DFT results

| Formula | Symmetry | Functional | Result |
|---|---|---|---|
| K$_2$TcI$_4$Br$_2$ | C2/m | r2SCAN+rVV10 | quadrupole coupling size (Tc) 7.05 MHz; highest NQR line (Tc) 1.14 MHz; field gradient Vzz (Br) 31.3 ×10²¹ V/m²; field gradient's asymmetry (Br) 0.07; quadrupole coupling size (Br) 234 MHz; highest NQR line (Br) 117 MHz |
| Au2GaAlSe4 | I-4 | r2SCAN+rVV10 | quadrupole coupling size (Al) 0.591 MHz; highest NQR line (Al) 0.177 MHz; field gradient Vzz (Se) 10.6 ×10²¹ V/m²; field gradient's asymmetry (Se) 0.80 |
| intermetallic Ca$_2$MnIr$_2$ | Immm | r2SCAN meta-GGA | quadrupole coupling size (Mn) 75.5 MHz; highest NQR line (Mn) 21.2 MHz |
| intermetallic TiPtGa$_2$ | P4/mmm | r2SCAN meta-GGA | quadrupole coupling size (Ga) 24.3 MHz; highest NQR line (Ga) 12.3 MHz |
| intermetallic CaY$_2$Sc | R3m | r2SCAN meta-GGA | quadrupole coupling size (Sc) 2.76 MHz; highest NQR line (Sc) 0.591 MHz |
| Ba$_4$AsS$_2$Br | P2/m | r2SCAN+rVV10 | quadrupole coupling size (Br) 30.4 MHz; highest NQR line (Br) 15.2 MHz |
| CeCuGeH | P-3m1 | r2SCAN meta-GGA | quadrupole coupling size (Ge) 34.7 MHz; highest NQR line (Ge) 5.78 MHz; field gradient Vzz (H) 0.21 ×10²¹ V/m²; field gradient's asymmetry (H) 0.02; quadrupole coupling size (H) 0.015 MHz; highest NQR line (H) 0.011 MHz |
| intermetallic Ba$_3$InBi | C2/m | r2SCAN+rVV10 | quadrupole coupling size (Bi) 132 MHz; highest NQR line (Bi) 22.0 MHz |